- Ba₃Si₄ (#71): r2SCAN meta-GGA barium 5d density of states at the Fermi energy per eV per barium atom 0.73, silicon 3p density of states at the Fermi energy per eV per silicon atom 0.27
- CuK₂O₁₂Pu₃ (#12): r2SCAN meta-GGA separation of the two highest valence bands in the VBM spin channel 0.31 eV